Simulation summary

N occupying the oxygen site in a-InGaZnO₄, O site with Ga–O = 1.81 Å, Zn–O = 2.00 Å and In–O = 2.10 Å before defect formation by HSE06 (relaxed in HSE06) (remark: a learned potential made the glass; not checked against measurements, and a related check on crystals missed; the RPA puts such levels lower in energy; one site in one model) -> transition level below conduction band (+1/-1) 0.76 eV